Simulation summary

With r²SCAN, we obtain for Rb2XeF8 (Imm2) an electron density of states mass of 8.4 m_e, an effective density of conduction states at 300 K of 6.1e+20 per cm³, a distance to the next conduction band of 0.92 eV, a hole mass of 8.9 m_e, a hole density of states mass of 15 m_e and an effective density of valence states at 300 K of 1.5e+21 per cm³.
With r²SCAN, we obtain for Ca3Nb4O12F2 (R-3m) an electron density of states mass of 1.3 m_e, an effective density of conduction states at 300 K of 3.5e+19 per cm³, a distance to the next conduction band of 0.00 eV, a hole mass of 2.4 m_e, a hole density of states mass of 7.7 m_e and an effective density of valence states at 300 K of 5.4e+20 per cm³.
With r²SCAN+rVV10, we obtain for antimony selenide iodide (Pnma) an electron density of states mass of 1.0 m_e, an effective density of conduction states at 300 K of 2.6e+19 per cm³, a distance to the next conduction band of 0.00 eV, a hole mass of 1.2 m_e, a hole density of states mass of 3.7 m_e and an effective density of valence states at 300 K of 1.8e+20 per cm³.
Calculations on C12H11ClN4O2 (P-1) with r²SCAN+rVV10 yield an electron density of states mass of 11 m_e, an effective density of conduction states at 300 K of 9.3e+20 per cm³, a distance to the next conduction band of 0.00 eV, a hole mass of 3.2 m_e, a hole density of states mass of 7.2 m_e and an effective density of valence states at 300 K of 4.9e+20 per cm³.
Calculations on Sr3Al2O5Cl2 (P2_12_12_1) with r²SCAN yield an electron density of states mass of 0.41 m_e, an effective density of conduction states at 300 K of 6.6e+18 per cm³, a distance to the next conduction band of 1.05 eV, a hole mass of 17 m_e, a hole density of states mass of 12 m_e and an effective density of valence states at 300 K of 1.1e+21 per cm³.
Calculations on P2Te2O9 (Cc) with r²SCAN yield an electron density of states mass of 5.5 m_e, an effective density of conduction states at 300 K of 3.3e+20 per cm³, a distance to the next conduction band of 0.00 eV, a hole mass of 3.4 m_e, a hole density of states mass of 3.5 m_e and an effective density of valence states at 300 K of 1.6e+20 per cm³.
With r²SCAN, we obtain for CuAlHfS4 (Imma) an electron density of states mass of 0.27 m_e, an effective density of conduction states at 300 K of 3.6e+18 per cm³, a distance to the next conduction band of 0.55 eV, a hole mass of 0.73 m_e, a hole density of states mass of 1.0 m_e and an effective density of valence states at 300 K of 2.5e+19 per cm³.
With r²SCAN+rVV10, we obtain for C4H12Cl2CuN20 (P4nc) an electron density of states mass of 14 m_e, an effective density of conduction states at 300 K of 1.3e+21 per cm³, a distance to the next conduction band of its spin of 0.00 eV, a distance to the conduction bottom of the other spin of 2.03 eV, a hole mass of 1.5 m_e and a hole density of states mass of 5.9 m_e.
With r²SCAN+rVV10, we obtain for BaYAuSe3 (P21/m) an electron density of states mass of 0.61 m_e, an effective density of conduction states at 300 K of 1.2e+19 per cm³, a distance to the next conduction band of 0.31 eV, a hole mass of 0.75 m_e, a hole density of states mass of 1.2 m_e and an effective density of valence states at 300 K of 3.5e+19 per cm³.
With r²SCAN+rVV10, we obtain for Ba2CeBr8 (C2/m) an electron density of states mass of 30 m_e, an effective density of conduction states at 300 K of 4.2e+21 per cm³, a distance to the next conduction band of 0.10 eV, a hole mass of 1.1 m_e, a hole density of states mass of 2.9 m_e and an effective density of valence states at 300 K of 1.2e+20 per cm³.
With r²SCAN, we obtain for Na2LiInF6 (P2_1/c) an electron density of states mass of 0.67 m_e, an effective density of conduction states at 300 K of 1.4e+19 per cm³, a distance to the next conduction band of 1.53 eV, a hole mass of 20 m_e, a hole density of states mass of 30 m_e and an effective density of valence states at 300 K of 4.1e+21 per cm³.
With r²SCAN, we obtain for LiCa2TcN4 (Pmn2_1) an electron density of states mass of 3.8 m_e, an effective density of conduction states at 300 K of 1.9e+20 per cm³, a distance to the next conduction band of 0.00 eV, a hole mass of 6.7 m_e, a hole density of states mass of 8.5 m_e and an effective density of valence states at 300 K of 6.2e+20 per cm³.
With r²SCAN, we obtain for BaSeO4 (I41/a) an electron density of states mass of 0.53 m_e, an effective density of conduction states at 300 K of 9.7e+18 per cm³, a distance to the next conduction band of 0.95 eV, a hole mass of 5.1 m_e, a hole density of states mass of 10 m_e and an effective density of valence states at 300 K of 8e+20 per cm³.
With r²SCAN, we obtain for indium trinitrate (Cc) an electron density of states mass of 12 m_e, an effective density of conduction states at 300 K of 1e+21 per cm³, a distance to the next conduction band of 0.00 eV, a hole mass of 8.8 m_e, a hole density of states mass of 12 m_e and an effective density of valence states at 300 K of 1.1e+21 per cm³.
Calculations on K3H2Br3 (C2/m) with r²SCAN+rVV10 yield an electron density of states mass of 0.76 m_e, an effective density of conduction states at 300 K of 1.7e+19 per cm³, a distance to the next conduction band of 0.68 eV, a hole mass of 3.3 m_e, a hole density of states mass of 3.8 m_e and an effective density of valence states at 300 K of 1.9e+20 per cm³.
Calculations on C2H4LiN5O6 (C2/c) with r²SCAN+rVV10 yield an electron density of states mass of 9.5 m_e, an effective density of conduction states at 300 K of 7.4e+20 per cm³, a distance to the next conduction band of 0.00 eV, a hole mass of 11 m_e, a hole density of states mass of 9.4 m_e and an effective density of valence states at 300 K of 7.3e+20 per cm³.
Calculations on melilite-type dicalcium magnesium disilicate with r²SCAN yield an electron density of states mass of 0.50 m_e, an effective density of conduction states at 300 K of 9e+18 per cm³, a distance to the next conduction band of 1.42 eV, a hole mass of 4.2 m_e, a hole density of states mass of 7.2 m_e and an effective density of valence states at 300 K of 4.8e+20 per cm³.
With r²SCAN+rVV10, we obtain for Rb4Cd3Br10 (I4/mmm) an electron density of states mass of 0.43 m_e, an effective density of conduction states at 300 K of 7.1e+18 per cm³, a distance to the next conduction band of 0.83 eV, a hole mass of 2.5 m_e, a hole density of states mass of 4.2 m_e and an effective density of valence states at 300 K of 2.1e+20 per cm³.
With r²SCAN+rVV10, we obtain for C10H10F6N2O4 (P2_1/c) an electron density of states mass of 11 m_e, an effective density of conduction states at 300 K of 9.6e+20 per cm³, a distance to the next conduction band of 0.00 eV, a hole mass of 4.2 m_e, a hole density of states mass of 8.3 m_e and an effective density of valence states at 300 K of 5.9e+20 per cm³.
With r²SCAN+U, we obtain for pyroxene SrMnGe2O6 an electron density of states mass of 0.39 m_e, an effective density of conduction states at 300 K of 6.1e+18 per cm³, a distance to the next conduction band of its spin of 1.41 eV, a hole mass of 16 m_e, a hole density of states mass of 9.8 m_e and an effective density of valence states at 300 K of 7.8e+20 per cm³.
Calculations on C8H24Cl2N2O (C2/c) with r²SCAN+rVV10 yield an electron density of states mass of 1.8 m_e, an effective density of conduction states at 300 K of 6.1e+19 per cm³, a distance to the next conduction band of 0.17 eV, a hole mass of 47 m_e, a hole density of states mass of 18 m_e and an effective density of valence states at 300 K of 1.9e+21 per cm³.
Calculations on CuFeI4 (I-4) with r²SCAN+U+rVV10 yield an electron density of states mass of 3.2 m_e, an effective density of conduction states at 300 K of 1.5e+20 per cm³, a distance to the next conduction band of its spin of 0.11 eV, a hole mass of 2.5 m_e, a hole density of states mass of 4.8 m_e and an effective density of valence states at 300 K of 2.7e+20 per cm³.
Calculations on Tl2CeDySe4 (P2/m) with r²SCAN+rVV10 yield an electron density of states mass of 9.8 m_e, an effective density of conduction states at 300 K of 7.7e+20 per cm³, a distance to the next conduction band of its spin of 0.00 eV, a hole density of states mass of 26 m_e, an effective density of valence states at 300 K of 3.4e+21 per cm³ and a distance to the next valence band of its spin of 0.53 eV.
With r²SCAN, we obtain for CaB2S4 (Cccm) an electron density of states mass of 0.60 m_e, an effective density of conduction states at 300 K of 1.2e+19 per cm³, a distance to the next conduction band of 0.83 eV, a hole mass of 0.67 m_e, a hole density of states mass of 1.5 m_e and an effective density of valence states at 300 K of 4.6e+19 per cm³.
With r²SCAN+rVV10, we obtain for I-phase copper(I) tetrathiomolybdate an electron density of states mass of 1.9 m_e, an effective density of conduction states at 300 K of 6.3e+19 per cm³, a distance to the next conduction band of 0.06 eV, a hole mass of 1.2 m_e, a hole density of states mass of 1.8 m_e and an effective density of valence states at 300 K of 6.2e+19 per cm³.
With r²SCAN, we obtain for Pu(PO4)F (Pnma) an electron density of states mass of 6.3 m_e, an effective density of conduction states at 300 K of 4e+20 per cm³, a distance to the next conduction band of its spin of 0.00 eV, a distance to the conduction bottom of the other spin of 1.03 eV, a hole mass of 2.7 m_e and a hole density of states mass of 3.4 m_e.
With r²SCAN+rVV10, we obtain for BaGdCuTeSe2 (Cmcm) an electron density of states mass of 0.78 m_e, an effective density of conduction states at 300 K of 1.7e+19 per cm³, a distance to the next conduction band of its spin of 0.33 eV, a hole mass of 0.58 m_e, a hole density of states mass of 0.80 m_e and an effective density of valence states at 300 K of 1.8e+19 per cm³.
Calculations on Hf2Pd2GaSb (I-42d) with r²SCAN yield an electron density of states mass of 0.77 m_e, an effective density of conduction states at 300 K of 1.7e+19 per cm³, a distance to the next conduction band of 0.00 eV, a hole mass of 0.70 m_e, a hole density of states mass of 2.7 m_e and an effective density of valence states at 300 K of 1.1e+20 per cm³.
Calculations on H2BOF3·H2O (P2_1/c) with r²SCAN+rVV10 yield an electron density of states mass of 0.58 m_e, an effective density of conduction states at 300 K of 1.1e+19 per cm³, a distance to the next conduction band of 1.91 eV, a hole mass of 9.0 m_e, a hole density of states mass of 13 m_e and an effective density of valence states at 300 K of 1.1e+21 per cm³.
Calculations on C8H10CuN4O6 (P-1) with r²SCAN+rVV10 yield an electron density of states mass of 21 m_e, an effective density of conduction states at 300 K of 2.3e+21 per cm³, a distance to the next conduction band of its spin of 0.00 eV, a distance to the conduction bottom of the other spin of 1.19 eV, a hole mass of 13 m_e and a hole density of states mass of 7.3 m_e.
Calculations on RbScCr2O8 (Pnma) with r²SCAN yield an electron density of states mass of 9.2 m_e, an effective density of conduction states at 300 K of 7e+20 per cm³, a distance to the next conduction band of 0.00 eV, a hole mass of 8.9 m_e, a hole density of states mass of 11 m_e and an effective density of valence states at 300 K of 8.7e+20 per cm³.
With r²SCAN+rVV10, we obtain for Cs2RhBr4F2 (I4/mmm) an electron density of states mass of 3.5 m_e, an effective density of conduction states at 300 K of 1.6e+20 per cm³, a distance to the next conduction band of its spin of 1.23 eV, a distance to the conduction bottom of the other spin of 1.05 eV, a hole mass of 1.3 m_e and a hole density of states mass of 2.3 m_e.